Computed values

| Compound | Space group | Method | Result |
|---|---|---|---|
| MgCdZn2Se4 | I-42m | MACE-MPA-0+D3(BJ) (machine-learned potential) | G_Hill 18.57 GPa; Hill-averaged Young's modulus 50.02 GPa; elastic tensor component C11 66.34 GPa; elastic tensor component C12 47.08 GPa; elastic tensor component C13 47.94 GPa; elastic tensor component C33 70.81 GPa |
| TiSi5C6 | P3m1 | PET-OMAD-S (machine-learned potential) | G_Hill 119.5 GPa; Hill-averaged Young's modulus 298.9 GPa; elastic tensor component C11 413.9 GPa; elastic tensor component C12 106.0 GPa; elastic tensor component C13 78.69 GPa; elastic tensor component C33 443.5 GPa |
| LaTeO | I4/mmm | PET-OMAD-S+D3(BJ) (machine-learned potential) | G_Hill 30.35 GPa; Hill-averaged Young's modulus 77.68 GPa; elastic tensor component C11 113.5 GPa; elastic tensor component C12 50.51 GPa; elastic tensor component C13 18.77 GPa; elastic tensor component C33 126.6 GPa |
| Ga5In3Sb8 | P3m1 | MACE-MPA-0 (machine-learned potential) | G_Hill 22.60 GPa; Hill-averaged Young's modulus 58.15 GPa; elastic tensor component C11 76.24 GPa; elastic tensor component C12 33.92 GPa; elastic tensor component C13 24.71 GPa; elastic tensor component C33 89.76 GPa |
| Ag2ZnGeTe4 | I-4 | PET-OMat-S (machine-learned potential) | G_Hill 15.24 GPa; Hill-averaged Young's modulus 40.55 GPa; elastic tensor component C11 54.16 GPa; elastic tensor component C12 34.80 GPa; elastic tensor component C13 33.31 GPa; elastic tensor component C33 49.17 GPa |
| TaHfWMo | F-43m | PET-OMat-S (machine-learned potential) | G_Hill 42.38 GPa; Hill-averaged Young's modulus 118.4 GPa; elastic tensor component C11 273.2 GPa; elastic tensor component C12 150.9 GPa; elastic tensor component C44 33.04 GPa; VRH Poisson's ratio 0.397 |
| Hf2CdC | R3m | PET-OMAD-S (machine-learned potential) | G_Hill 54.85 GPa; Hill-averaged Young's modulus 141.2 GPa; elastic tensor component C11 220.2 GPa; elastic tensor component C12 82.25 GPa; elastic tensor component C13 57.63 GPa; elastic tensor component C33 170.9 GPa |
| Li2SnGeS4 | Cm | SevenNet-l3i5 (machine-learned potential) | G_Hill 12.60 GPa; Hill-averaged Young's modulus 32.23 GPa; VRH Poisson's ratio 0.279; speed of sound (longitudinal, polycrystalline) 3.643 km/s; transverse acoustic velocity vT in polycrystalline form 2.019 km/s; Debye characteristic temperature from elastic data 237.6 K |
| Ba2SrSc | Pmmm | PET-MAD-S 1.6 (machine-learned potential) | G_Hill 6.81 GPa; Hill-averaged Young's modulus 17.39 GPa; VRH Poisson's ratio 0.278; speed of sound (longitudinal, polycrystalline) 2.480 km/s; transverse acoustic velocity vT in polycrystalline form 1.377 km/s; Debye characteristic temperature from elastic data 126.4 K |
| Be3CdSeTe3 | R3m | SevenNet-l3i5 (machine-learned potential) | G_Hill 17.42 GPa; Hill-averaged Young's modulus 46.13 GPa; elastic tensor component C11 61.96 GPa; elastic tensor component C12 27.46 GPa; elastic tensor component C13 31.54 GPa; elastic tensor component C33 97.50 GPa |
| NaBi2TaO6 | R3 | PBEsol | G_Hill 29.15 GPa; Hill-averaged Young's modulus 77.06 GPa; elastic tensor component C11 145.1 GPa; elastic tensor component C12 100.5 GPa; elastic tensor component C13 33.97 GPa |
| TiNbV2N4 | P3m1 | PET-OMat-S (machine-learned potential) | G_Hill 72.82 GPa; Hill-averaged Young's modulus 198.1 GPa; elastic tensor component C11 322.9 GPa; elastic tensor component C12 247.0 GPa; elastic tensor component C13 120.8 GPa; elastic tensor component C33 505.9 GPa |
| Ti4MoWC4 | Pm | SevenNet-l3i5 (machine-learned potential) | G_Hill 96.97 GPa; Hill-averaged Young's modulus 253.2 GPa; ω_max(Γ) of the simulation cell 619.6 cm-1; Ti2WC2–Ti2MoC2 mixing energy (R3m endmembers as reference) -1.100 meV/atom; VRH Poisson's ratio 0.305; speed of sound (longitudinal, polycrystalline) 6.937 km/s |
| Sc5Co4Cu | P4/mmm | PET-OMat-S (machine-learned potential) | G_Hill 49.62 GPa; Hill-averaged Young's modulus 128.8 GPa; elastic tensor component C11 173.7 GPa; elastic tensor component C12 71.53 GPa; elastic tensor component C13 73.00 GPa; elastic tensor component C33 173.4 GPa |
| LaNbGe | P4/nmm | PET-OMat-S (machine-learned potential) | G_Hill 16.67 GPa; Hill-averaged Young's modulus 45.21 GPa; elastic tensor component C11 82.44 GPa; elastic tensor component C12 77.96 GPa; elastic tensor component C13 32.66 GPa; elastic tensor component C33 55.59 GPa |
| Hg3Zn2Te5 | I-4m2 | PET-OMAD-S+D3(BJ) (machine-learned potential) | G_Hill 14.41 GPa; Hill-averaged Young's modulus 39.41 GPa; elastic tensor component C11 73.20 GPa; elastic tensor component C12 31.04 GPa; elastic tensor component C13 44.30 GPa; elastic tensor component C33 60.72 GPa |